[r²SCAN] isolated Al adatom on an (210)-oriented fcc Al surface, ideal cut (remark: this method missed its lab check; this ideal face wouldn't be stable in equilibrium): migration barrier (along [001]) = 0.62 eV, migration barrier (across [001]) = 0.79 eV